crystal	system	theory	remark	average Born effective charge of Bi along the a axis [e]	average Bi Born charge Z* parallel to b [e]	⟨Z*_cc⟩ of Bi [e]	average Born effective charge of Ti along the a axis [e]	average Ti Born charge Z* parallel to b [e]	⟨Z*_cc⟩ of Ti [e]
SrTiO3 (perovskite, 4 f.u.) with 1 Bi-for-Sr and 1 Li-for-Sr substitutions	most stable configuration found, stress-free, Pm symmetry, pseudocubic setting (a ≤ b ≤ c)	PBEsol on r²SCAN+rVV10 geometries	not checked against measurements	4.45	4.69	4.71	6.44	6.30	5.44